{"formula": "Zr4RhGa(100)", "sg": "I422, No. 97", "case": "13.3 Å slab", "xc": "r2SCAN meta-GGA", "density of states within about 0.2 eV of the Fermi level [states/eV per atom]": 0.928}
{"formula": "Li4NbFe3O12", "sg": "P2", "case": "Co substituting for Fe (site 2 of 3), 1 in 6", "xc": "HSE06 hybrid DFT", "remark": "not the ground state; doubtful", "calculated widest gap near the Fermi level [eV]": 0.961}
{"formula": "thallous phosphate", "sg": "P63, No. 173", "case": "Pb_Tl, with 16.7% lead", "xc": "r2SCAN meta-GGA", "lattice constant a [Å]": 8.542, "lattice constant c [Å]": 4.966, "mean distance from the doped site to its 3 nearest neighbours [Å]": 2.323, "change in volume per atom [%]": -1.869}
{"formula": "bismuth oxyselenide", "sg": "I4/mmm, No. 139", "xc": "r²SCANh", "calculated widest gap near the Fermi level [eV]": 1.311, "calculated gap between filled and empty levels [eV]": 1.311}
{"formula": "YMnC2", "sg": "P63/mmc", "xc": "DFT (PBEsol)", "remark": "without LO-TO splitting", "top optical phonon [cm⁻¹]": 1062}
{"formula": "titanium monotelluride", "sg": "I41md, No. 109", "case": "neutral V_Ti, supercell size: 36 atoms, chemical potential limit: Te-rich", "xc": "r2SCAN meta-GGA", "defect formation energy [eV]": -0.2}
{"formula": "MgHg2S3(010)", "sg": "Imm2, No. 44", "case": "12.3 Å slab", "xc": "r2SCAN meta-GGA", "surface energy [J/m²]": 0.3}
{"formula": "Cd2Zn3S5(100)", "sg": "C2, No. 5", "case": "4.4 Å slab", "xc": "PBEsol+D3(BJ)", "calculated band gap [eV]": 1.6}
{"formula": "ZrNbMn2(110)", "sg": "P4/mmm, No. 123", "case": "4.3 Å slab", "xc": "PBEsol+SOC", "work function [eV]": 4.1}
{"formula": "vacancy-ordered double perovskite rubidium hexabromopalladate(110)", "case": "7.3 Å slab", "xc": "r2SCAN meta-GGA", "electron affinity [eV]": 5.6}
{"formula": "H3InNF3", "sg": "Aem2", "xc": "r2SCAN meta-GGA", "energy of formation [eV per atom]": -1.7}
{"formula": "Ta2NbMo3", "sg": "P4/mmm", "case": "(110) surface, 4.5 Å film", "xc": "HISS", "work function [eV]": 4.6}
{"formula": "Sc4BiSb2", "sg": "I-42d, No. 122", "xc": "optB88-vdW", "density of states within about 0.4 eV of the Fermi level [states/eV per atom]": 0.998}
{"formula": "Mg2FeO4", "sg": "Fddd, No. 70", "case": "neutral Fe_Mg, supercell size: 28 atoms", "xc": "HSE06 hybrid DFT", "density of states within about 0.4 eV of the Fermi level [states/eV per atom]": 0.087, "spin polarisation near the Fermi level [%]": 99.90, "net spin moment of the cell [μB]": 22, "largest spin moment on one atom [μB]": 3.916}
{"formula": "HfIrRhSn", "sg": "I-4m2, No. 119", "case": "Ta_Hf, 1-in-8 replacement", "xc": "DFT (PBEsol)", "density of states within about 0.4 eV of the Fermi level [states/eV per atom]": 0.490}
{"formula": "Mg3Au2Ag2(11-20)", "sg": "R-3m, No. 166", "case": "9.2 Å slab", "xc": "DFT-LDA", "work function [eV]": 4.1}